r²SCAN gives LiSbTeO6 (space group P-31c) a ρ of 5.32 g/cm3, an energy relative to competing phases of 0 meV per atom and a cohesive energy per atom of 4.05 eV per atom.

r2SCAN+U+rVV10 predicts that Mn5O8 (space group C2/m) has a ρ of 4.94 g/cm3 and an energy relative to competing phases of 3 meV per atom. In the lab, it shows a density of 4.85 g/cm³ (monoclinic, 293 K).

r²SCAN gives TiF (space group Fm-3m) a ρ of 4.26 g/cm3, a cohesive energy per atom of 4.28 eV per atom and a DOS at the Fermi level of 0.656 per eV per atom.

r²SCAN gives Ba3V2O3S4 (space group P63) a ρ of 4.27 g/cm3, an energy relative to competing phases of -26 meV per atom and a cohesive energy per atom of 5.40 eV per atom.

vdW-DF-cx predicts that Sn2O3 (space group R-3) has a ρ of 5.59 g/cm3 and an energy relative to competing phases of 56 meV per atom.

r²SCAN predicts that V2ReC (space group Cmcm) has a ρ of 10.78 g/cm3, a cohesive energy per atom of 6.55 eV per atom and a DOS at the Fermi level of 0.627 per eV per atom.

GGA-PBEsol predicts that CoNi7Si8 (space group P-1) has a ρ of 6.13 g/cm3, an energy relative to competing phases of 5 meV per atom and a DOS at the Fermi level of 0.24 per eV per atom.

r²SCAN gives ordered In0.5GaAl0.5O3 (space group Pna21) a ρ of 5.87 g/cm3 and a cohesive energy per atom of 5.16 eV per atom.

r2SCAN+rVV10 gives HfAu3 (space group Pmmn) a ρ of 18.04 g/cm3, an energy relative to competing phases of -13 meV per atom, a cohesive energy per atom of 5.05 eV per atom and a DOS at the Fermi level of 0.38 per eV per atom.

r²SCAN gives SrCoAsH (space group P4/nmm) a ρ of 5.45 g/cm3, an energy relative to competing phases of 25 meV per atom, a cohesive energy per atom of 3.60 eV per atom and a DOS at the Fermi level of 0.26 per eV per atom.

r2SCAN+rVV10 gives GeMo31S64 (space group P-6m2) a ρ of 4.86 g/cm3, an energy relative to competing phases of 37 meV per atom and a cohesive energy per atom of 4.97 eV per atom.

r²SCAN predicts that CaCrO4 (space group I41/a) has a ρ of 3.51 g/cm3, an energy relative to competing phases of 27 meV per atom and a cohesive energy per atom of 5.31 eV per atom. In the lab, CaCrO4 (I41/amd) shows a density of 3.22 g/cm³ (293 K).

r²SCAN predicts that ZrVSi (space group P4/nmm) has a ρ of 5.77 g/cm3, an energy relative to competing phases of -68 meV per atom, a cohesive energy per atom of 5.81 eV per atom and a DOS at the Fermi level of 0.43 per eV per atom.

r²SCAN predicts that Sc3RhC4 (space group C2/m) has a ρ of 5.12 g/cm3, an energy relative to competing phases of -28 meV per atom, a cohesive energy per atom of 6.62 eV per atom and a DOS at the Fermi level of 0.19 per eV per atom.

r²SCAN predicts that Ti2Ta3B6 (space group Cmmm) has a ρ of 10.27 g/cm3, an energy relative to competing phases of 26 meV per atom, a cohesive energy per atom of 7.34 eV per atom and a DOS at the Fermi level of 0.18 per eV per atom.

r²SCAN gives alpha-NdB3O6 a ρ of 4.46 g/cm3 and an energy relative to competing phases of -14 meV per atom.

r2SCAN+rVV10 predicts that K2CaBr4 (space group Pbam) has a ρ of 3.09 g/cm3, an energy relative to competing phases of 3 meV per atom and a cohesive energy per atom of 3.56 eV per atom.

r²SCAN predicts that Ni2Sb3Te (space group Pm) has a ρ of 7.82 g/cm3, an energy relative to competing phases of 14 meV per atom, a cohesive energy per atom of 3.39 eV per atom and a DOS at the Fermi level of 0.42 per eV per atom.

r2SCAN+rVV10 predicts that ordered Cd0.875Zn0.125Te (space group F-43m) has a ρ of 5.72 g/cm3, an energy relative to competing phases of 7 meV per atom and a cohesive energy per atom of 2.43 eV per atom.

r2SCAN+rVV10 gives Tl3Te2S4 (space group C2/c) a ρ of 6.46 g/cm3, an energy relative to competing phases of 46 meV per atom, a cohesive energy per atom of 2.91 eV per atom and a DOS at the Fermi level of 0.03 per eV per atom.

r²SCAN predicts that Sr3AgSn3 (space group C2/m) has a ρ of 5.44 g/cm3, an energy relative to competing phases of 3 meV per atom, a cohesive energy per atom of 3.28 eV per atom and a DOS at the Fermi level of 0.26 per eV per atom.

r²SCAN gives Cu3TaS4 (space group I-42m) a ρ of 5.55 g/cm3, an energy relative to competing phases of 59 meV per atom and a cohesive energy per atom of 4.59 eV per atom.

r²SCAN predicts that Gd3Al2 (space group P42/mnm) has a ρ of 6.58 g/cm3, an energy relative to competing phases of -45 meV per atom, a cohesive energy per atom of 4.26 eV per atom and a DOS at the Fermi level of 0.52 per eV per atom. Experimentally, Gd3Al2 (phase not stated) has a density of 6.549 g/cm³ (X-ray density).

r²SCAN predicts that ErAgSe2 (space group P212121) has a ρ of 7.39 g/cm3 and an energy relative to competing phases of 7 meV per atom. In the lab, ErAgSe2 (P212121) shows a density of 7.32 g/cm³ (orthorhombic, AgErSe2 type, X-ray density).